First-principles data

tetragonal Li4HfS4 (lithium hafnium sulfide) [No. 121]
functional: hybrid DFT (HSE06)
calculated minimum vertical band gap: 4.603 eV